DFT results

| crystal | symmetry | method | result |
|---|---|---|---|
| NbRh7 | Fm-3m | DFT (r2SCAN) | a 7.669 Å; theoretical density 11.98 g cm⁻³; nearest-neighbor distance averaged over all atoms 2.711 Å |
| Mg2Zn3Se2Te3 | R3m | M06-SX | calculated E_gap 1.96 eV |